First-principles data

DFT (PBEsol) run on monoclinic VZnCd2Sn3 intermetallic (C2/m) (remark: not the ground state) finished: average nearest-neighbor distance at the 10-coordinate Sn site = 3.021 Å